DFT results

Task: estimate the PBEsol on HSE06 geometries result for Ta_i in beta-silicon nitride (P6_3/m, no. 176) (charge -2, spin 1/2, about C1 symmetry, nucleus: Ta with 5 N at 2.39 to 2.69 Å and 3 Si at 2.46 to 2.70 Å, part of the defect and with the most spin) (remark: transition-metal guests' couplings missed their lab check; a lower, rearranged state exists; the orbital term is left out, and may be large; the isotropic part lacks core polarization).
Answer: ¹⁸¹Ta anisotropic hyperfine parameter b (A∥ = a + 2b) -21.5 MHz

Task: estimate the rev-vdW-DF2//r2SCAN+rVV10 result for the reaction O-HfBr3* + H2S → O-HfBr2(SH)* + HBr (co-reactant's ligand exchange; following O-H* + HfBr4 → O-HfBr3* + HBr; the grafted Hf is bonded to one O and one OH of the surface) on low-cristobalite SiO2(101) with 4.9 single silanol groups per square nanometre (1.63 nm² surface cell) (remark: not checked against measurements).
Answer: E_ads before reaction (negative = bound) -0.45 eV, net reaction energy including product desorption, from separated reactants to separated products 0.63 eV, reaction energy ΔE, separated reactants → separated products, at the most favorable site found 0.55 eV, reaction energy to the adsorbed product state, referenced to the separated reactants, before desorption 0.30 eV and E_des of the gaseous product 0.33 eV

Task: estimate the PBE0-D3(BJ) result for gaseous SiCl3CH2CHCH2.
Answer: minimum C–H bond length 1.080 angstrom, largest C-H bond distance 1.09 angstrom, shortest C-C distance 1.330 angstrom, d_max(C-C) 1.49 angstrom, Si-C bond distance 1.86 angstrom and Si-Cl bond distance 2.04 angstrom

Q: What does transition-state theory on r2SCAN+rVV10 give for an adsorbed Mo monomer at a type-B step (triangular microfacet) on Au(111) (remark: this method missed its lab check on barriers; the adatom is metastable, as it's lower once it enters or rearranges the surface)?
A: The edge-diffusion jump rate per path along the base of the step at 25 °C is 210000 s⁻¹, the edge-diffusion jump rate per path along the base of the step at 100 °C is 5.4e+06 s⁻¹, the edge-diffusion jump rate per path along the base of the step at 250 °C is 2.2e+08 s⁻¹ and the edge-diffusion jump rate per path along the base of the step at 400 °C is 1.7e+09 s⁻¹.

Q: What does harmonic transition-state theory on rev-vdW-DF2 give for ScCl3* + AlI2* -> AlClI2* + ScCl2* on Al/Sc-terminated Al3Sc (111) (remark: this method missed its lab check on barriers; the barrier may be too low, as DFT didn't follow the whole path)?
A: The log10 k_fwd (s⁻¹ per site, unit coverages) at 200 °C is 6.3, the log10 k_fwd (s⁻¹ per site, unit coverages) at 300 °C is 7.5, the log10 k_fwd (s⁻¹ per site, unit coverages) at 400 °C is 8.4 and the lg(k_rev/s⁻¹) at 300 °C, site-normalised, unit coverages is 13.1.

Q: What does r2SCAN+rVV10 on rescaled r2SCAN geometries give for Cl trapped at a vacancy of Al in CoAl (Pm-3m) (remark: not checked against measurements; run without spin, though r2SCAN would give the crystal moments; the small cell strains the interstitial, raising its energy)?
A: The base-10 logarithm of the number of vacancies per host atom needed to bind half of the chlorine atoms at 100 °C is -76.6, the base-10 logarithm of the number of vacancies per host atom needed to bind half of the chlorine atoms at 400 °C is -42.7 and the base-10 logarithm of the number of vacancies per host atom needed to bind half of the chlorine atoms at 800 °C is -27.1.

Q: What does rev-vdW-DF2 give for Zn substituting for one Ru atom in the first layer of the Ru(0001) surface?
A: The h_Zn above the clean-surface top atomic plane is 0.27 angstrom, the off-site relaxation distance of zinc is 0.27 angstrom, the d_min(Zn–Ru) is 2.77 angstrom, the Bader net atomic charge Q(Zn) is 0.20 e and the maximal displacement magnitude among host atoms is 0.05 angstrom.

Q: What does r2SCAN give for an O vacancy with added NH near the interface of amorphous SiO2 on amorphous InGaZnO4 (1.2 Å into the a-InGaZnO4 from interface 2) (remark: one site in one model; not checked against measurements)?
A: The dissociation energy into the defect plus a free NH radical (positive if bound), charge +1 conserved is 3.47 eV, the dissociation energy into the defect plus a free NH radical (positive if bound), charge 0 conserved is 4.87 eV and the energy released on capture of a gas-phase NH radical (E_F = E_VBM + E_g in amorphous InGaZnO4) is 4.87 eV.

Q: What does r2SCAN give for oxygen interstitial in an amorphous Al2O3 capacitor stack with W(110) electrodes (interface 2, 1.5 Å from the electrode's surface plane, 8.8×10¹³ /cm²) (remark: one site in one model; unstable Bader basins)?
A: The electron transfer to the electrode from the defect (QTAIM/Bader), number of electrons is -1.12 and the Bader charge on O is -1.38 e.

Q: What does transition-state theory on ωB97M(2)//PBE0-D3(BJ) give for the gas-phase reaction MoO2Cl2 + NH3 → MoO2Cl(NH2) + HCl (remark: not checked against measurements; the barrier from the reactants' complex may be much higher)?
A: The log10 k_eff (s⁻¹) per molecule at 100 Pa co-reactant pressure and 200 °C is -5.4, the log10 k_eff (s⁻¹) per molecule at 100 Pa co-reactant pressure and 300 °C is -4.0 and the log10 k_eff (s⁻¹) per molecule at 100 Pa co-reactant pressure and 400 °C is -2.9.

Task: estimate the LC-ωPBE-D3(BJ)/SMD//B3LYP-D4 result for the aqueous cleavage of the Ga-O bond of Ga(OH)2(H2O)-OZn(OH)(H2O)2 (a cluster model of an oxide of In, Ga, Zn or Sn, such as IGZO or ITO) by HF with H3O⁺ (microsolvated by 3 additional H2O, c(preassociated etchant) = 1 mol/L, entering ligand first adds to the metal center) (remark: this method missed its lab check; the change with temperature is unreliable; the metal has fewer neighbors than in many solids, so may react far more easily than its film; the metal may hold too few waters; ωB97M-V's barriers on metals are below measured ones; forms with a further bridge, which can be much lower, were left out).
Answer: log10 of the Eyring rate constant per bond (s⁻¹) at 80 °C and 1 M preassociated etchant 3.5

Q: What does harmonic transition-state theory on rev-vdW-DF2 give for SiHBr2(ads) → SiHBr(ads) + Br(ads) on Si-terminated TaSi2(10-12) (remark: this method missed its lab check on barriers; no saddle was found on the path)?
A: The log10(k_f/s⁻¹) at 200 °C is 12.9, the log10(k_f/s⁻¹) at 300 °C is 13.1 and the log10(k_f/s⁻¹) at 400 °C is 13.1.

Task: estimate the r2SCAN+rVV10 result for Cl2 adsorbed on W(110), with half a layer of O in threefold hollows (2×1) (coverage 0.88 per nm², reacted: split into 2 × Cl (on W), 1 Cl-Cl bond opened).
Answer: shortest Cl_ads–W_surf bond distance 2.47 angstrom

Q: What does transition-state theory on ωB97M(2)//PBE0-D3(BJ) give for the gas-phase reaction GeH3(OH) → GeH2 + H2O (remark: not checked against measurements)?
A: The base-10 logarithm of the high-pressure limiting rate constant (in s⁻¹) at 200 °C is -14.2, the base-10 logarithm of the high-pressure limiting rate constant (in s⁻¹) at 300 °C is -9.3 and the base-10 logarithm of the high-pressure limiting rate constant (in s⁻¹) at 400 °C is -5.9.

Task: estimate the r2SCAN+rVV10 result for non-polar orthorhombic ZrO2 (space group Pbcn) co-doped with 12.5 cat.% Sc and 12.5 cat.% Nb (fully relaxed, single Zr24Sc4Nb4O64 SQS).
Answer: unit-cell volume per cation site 36.32 Å³

Q: What does r2SCAN+rVV10//rev-vdW-DF2 give for the COOH* → CO* + OH* reaction on silicon-terminated IrSi(011) (axes b < a < c) (remark: not checked against measurements)?
A: The Δ_rE for separately adsorbed species is -0.72 eV.

Q: What does scalar-relativistic r2SCAN give for a neutral Mo atom interacting with a neutral In atom in vacuum (unrestricted formalism, lowest electronic state obtained)?
A: The expectation value of the total spin-squared operator S² at r = 0.35 Å is 3.77, the expectation value of the total spin-squared operator S² at r = 0.4 Å is 3.77, the expectation value of the total spin-squared operator S² at r = 0.45 Å is 3.80, the expectation value of the total spin-squared operator S² at r = 0.5 Å is 8.92, the expectation value of the total spin-squared operator S² at r = 0.6 Å is 0.78 and the expectation value of the total spin-squared operator S² at r = 0.7 Å is 0.77.

Q: What does RPBE//rev-vdW-DF2 give for the Si-terminated HfSi(210) slab with SiI2OCH3 adsorbed (bulk axes b < c < a) (remark: the same calculation in rev-vdW-DF2 missed its lab check)?
A: The E_f vs. CH4(g), H2O(g), SiH4(g), HI(g) and H2(g) is -1.77 eV.

Q: What does a collision-limit estimate on r2SCAN-D4//PBE0-D3(BJ) give for the gas-phase reaction RuF3 → RuF2 + F (remark: not checked against measurements; spin-orbit coupling is treated only roughly)?
A: The log₁₀ of the upper-bound high-pressure-limit rate coefficient in s⁻¹ at 200 °C is -22.3, the log₁₀ of the upper-bound high-pressure-limit rate coefficient in s⁻¹ at 300 °C is -15.7 and the log₁₀ of the upper-bound high-pressure-limit rate coefficient in s⁻¹ at 400 °C is -11.0.

Task: estimate the PBEsol result for Mo self-diffusion along the Σ9 (221)[1-10] symmetric tilt grain boundary in bcc Mo (remark: the same calculation in r2SCAN missed its lab check).
Answer: Q along [1-10] (formation + migration) 0.57 eV, Q along [11-4] (formation + migration) 2.07 eV and minimum activation energy over directions, referenced to bulk diffusion -3.66 eV

Task: estimate the HSE06 result for Ir on Ga's site in InGaZnO4 (P2/m) (Ga and Zn ordered in rows, charge +1, spin 1/2, about Cs symmetry, nucleus: Ir with 5 O at 1.89 to 2.06 Å, part of the defect and with the most spin) (remark: transition-metal guests' couplings missed their lab check; the orbital term is left out, and may be large; the isotropic part lacks core polarization; in a test radical the isotropic part was over 25% off the all-electron value).
Answer: axial ¹⁹³Ir hyperfine coupling b (A∥ = a + 2b) -24.6 MHz

Q: What does rev-vdW-DF2 give for Ni2Si(100) (δ phase, Ni termination) with As on one top-plane Ni site (indexed with b < a < c) (remark: this method missed its lab check on pure metals; metastable, as the impurity lies lower away from the site)?
A: The segregation energy E_seg with respect to the same type of site at a depth of 4.4 Å (negative if this site is favoured) is -2.94 eV.

Q: What does PBEsol give for a titanium adatom on silver (111) (remark: the same calculation in r2SCAN+rVV10 missed its lab check on barriers)?
A: The E_a for hopping along the fast-diffusion direction is 0.027 eV.

Q: What does r2SCAN give for an O atom (bonded to 1 In and 2 Ga; to 1 In and 3 Ga without the defect; 3.88 Å from the defect) at interstitial H (charge -1; as a hydroxyl; nearest metals Ga at 2.3 Å, Zn at 2.5 Å, Ga at 2.8 Å, Zn at 2.8 Å and Ga at 2.9 Å) in amorphous multicomponent oxide with In, Ga and Zn cations in a mole ratio of 1:3:2 (remark: not checked against measurements; a learned potential made the glass; metals trap two of the electrons, and in HSE06 such forms are almost never as stable as charge +1; without the cell's charged background, about 0.2 eV higher per unit of positive charge; with the core hole its sign may differ)?
A: The O 1s BE shift (initial state only) vs. mean O BE of the defect-free film is 0.33 eV and the initial-state contribution to the O 1s binding energy shift, referenced to the same atom with no defect present is 0.07 eV.